First-principles data

Task: estimate the DFT-PBEsol result for tetragonal CaNb<sub>2</sub>O<sub>8</sub>Sr<sub>5</sub> (I4/mmm, tetragonal) (remark: doubtful: the cell and its end members may not have kept one structure).
Answer: enthalpy of mixing ΔH<sub>mix</sub> from the Pm-3m end members Ca<sub>3</sub>NbO<sub>4</sub> and Sr<sub>3</sub>NbO<sub>4</sub> 10.42 meV per atom